Computed values

| formula | space group | case | theory | electron affinity [eV] |
|---|---|---|---|---|
| SrBr₂(100) slab | Pnma, orthorhombic | top layer Br, then Br and Sr, from the bulk band edges | r2SCAN+rVV10 | 1.97 |
| BaLaAlO4 | P212121 | (001) surface, ending in La over O, from the bulk band edges | r2SCAN | -0.56 |
| TaVO₅(100) slab | Pnma, orthorhombic | top layer O, then V, from the bulk band edges | r2SCAN | 6.19 |
| HfTiO4 | Cmmm | (110) surface, ending in O over Ti, from the bulk band edges | r2SCAN | 5.21 |
| CdZn₄O₅(1110) slab | I4̄m2, tetragonal | top layer CdZn₄O₅, then CdZn₄O₅, from the bulk band edges | r2SCAN | 5.23 |
| Cu2CdSiSe2S2 | C2 | (101) surface, ending in Cu2CdSiSe2S2 over Cu2CdSiSe2S2, from the bulk band edges | r2SCAN | 4.31 |
| Ag3P11 | Cm | (11-1) surface, ending in half a plane of Ag over AgP, from the bulk band edges | HSE06 | 3.70 |
| chalcopyrite CuGaS₂(101) slab | - | top layer S, then Ga, S and Ga, from the bulk band edges | r2SCAN | 4.14 |
| Y₂VO₅(110) slab | C2/c, monoclinic | top layer O, then VO, from the bulk band edges | r2SCAN+U | 3.31 |
| Ag₂Ga₂Te₃Se(110) slab | C2, monoclinic | top layer Ag, then Te, from the bulk band edges | HSE06 | 4.17 |
| Cu₃Cr₄(PO₄)₆(010) slab | P1̄, triclinic | top layer O, then CrO₂, from the bulk band edges | r2SCAN+U | 5.85 |
| SrGa₂As₂(001) slab | P2/m, monoclinic | top layer Ga, then As, from the bulk band edges | r2SCAN | 3.24 |
| glaserite-type Cs₃NaMo₂O₈(0001) slab | - | top layer half a plane of Cs, then O, from the bulk band edges | r2SCAN | 1.70 |
| wurtzite-stannite Cu₂CdGeS₄(010) slab | Pmn2₁, orthorhombic | top layer 2 S, then 2 Cu, from the bulk band edges | r2SCAN | 4.38 |
| CrPuO3 | Pnma | (100) surface, ending in 2 O over Pu, from the bulk band edges | HSE06 | 1.97 |
| SnO(SO₄) | C2/c, monoclinic | (100) slab, top layer O, then O and SnOS, from the bulk band edges | HSE06 | 4.75 |